LAK on r2SCAN geometries gives an H atom (neighbours In at 1.89 Å (which has 4 O), In at 1.90 Å (5 O); nearest O at 2.60 and 2.81 Å) at an O vacancy holding one H (charge +1; as H on metal; the missing O was bonded to 3 In and 1 Zn; nearest metals In at 2.1 Å, In at 2.3 Å, Zn at 2.4 Å, In at 2.7 Å and Zn at 3.1 Å) in amorphous In-Ga-Zn oxide (In:Ga:Zn = 4:2:3) (remark: such values missed their lab check, which had only other elements; a learned potential made the glass) a ²H NMR quadrupolar coupling parameter C_Q of 0.071 MHz and a quadrupolar asymmetry parameter η_Q of 0.09. r2SCAN+rVV10 predicts that Hf₀.₅Zr₀.₅O₂ with the tetragonal P42/nmc structure (clamped to the polar phase's (101) plane at -1% biaxial strain, in its own lowest orientation, one quasi-random Hf16Zr16O64 cell) has a volume per cation of 32.94 Å^3 and an average biaxial film stress σ_f (compressive negative) of -3.9 GPa.